When hexagonal Ca9TeSe2C9 [P-62m, no. 189] is calculated with DFT-HSE06 (remark: doubtful: it includes the strain energy of another functional's geometry), the mixing enthalpy with respect to P-6m2 Ca3SeC3 and P-6m2 Ca3TeC3 is 2.236 meV per atom.